Calculated properties

| Formula | Space group | System | Functional | Remark | Substitution energy [eV] |
|---|---|---|---|---|---|
| monoclinic intermetallic CaMg2Au2 | #10 | Ni atom occupying an Au lattice site (Ni(Au)), 1 in 12 | hybrid DFT (HSE06) | - | 1.19 |
| triclinic intermetallic Y3NiAl3 | #2 | Co atom occupying a Ni lattice site (Co(Ni)), 1 in 4 | MACE-MPA-0 (machine-learned potential) | - | 0.35 |
| trigonal magnesium orthosilicate | #164 | Be atom occupying a Si lattice site (Be(Si)), 1 in 6 | DFT (r2SCAN) | - | 6.66 |
| half-Heusler NiMgSb | - | In atom occupying a Mg lattice site (In(Mg)), 1 in 8 | PET-OMAD-S (machine-learned potential) | - | 0.51 |
| Ba2AgB2O6 | C2/m | Ge substituting for B, 1 in 6 | hybrid DFT (HSE06) | - | 1.55 |
| tetragonal indium gallium aluminum arsenide (In2Ga3AlAs6) | #115 | Cd atom occupying a Ga lattice site (Cd(Ga)) (site 2 of 2), 1 in 6 | DFT (PBEsol) | - | 0.99 |
| Ba2TiRuO6 | P4/mmm | P substituting for O (next to 2 Ru), 1 in 18 | SevenNet-l3i5 (machine-learned potential) | - | 4.32 |
| monoclinic ordered GeS0.125Se0.875 | #8 | As atom occupying a Se lattice site (As(Se)) (site 1 of 5), 1 in 14 | DFT (LDA) | doubtful: it includes the strain energy of another functional's geometry | 1.15 |
| antifluorite magnesium germanide | #225 | Re atom occupying a Mg lattice site (Re(Mg)), 1 in 16 | DFT (PBEsol) | doubtful | 3.33 |
| Mg2ZnO3 | P42/mmc | Hg substituting for Zn, 1 in 8 | PET-OMat-S (machine-learned potential) | - | 2.74 |
| hexagonal strontium palladium antimonide (SrPd6Sb4) | #187 | Y atom occupying a Sr lattice site (Y(Sr)), 1 in 6 | PET-OMat-S (machine-learned potential) | - | -0.07 |
| monoclinic lanthanum chromium carbide (La2Cr2C3) | #12 | Cu atom occupying a Cr lattice site (Cu(Cr)), 1 in 8 | r2SCAN+rVV10 | - | 1.03 |